Computed values

At the PET-OMat-S (machine-learned potential) level, Al3As2Sb (P31m, #157) shows an incompressibility of 60 GPa.
At the HISS level, Pd9Al2Sn (P-3m1) shows an incompressibility of 172 GPa.
At the HSE06 level, Al2LiLu3 (P4/mmm, #123) shows an incompressibility of 50 GPa.
According to PBEsol, ordered Ba3Sn0.5Ge1.5Pb (C2, #5) has an incompressibility of 31 GPa.
According to PBEsol, AsCsLiNa (R3m, #160) has an incompressibility of 14 GPa.
At the r2SCAN level, PtCo3Si4 (R3) shows an incompressibility of 237 GPa.
At the optPBE-vdW level, Cl4In2Zn (C2/m, #12) shows an incompressibility of 14 GPa.
At the PET-OMat-S (machine-learned potential) level, CaInPdRu (F-43m, #216) shows an incompressibility of 96 GPa.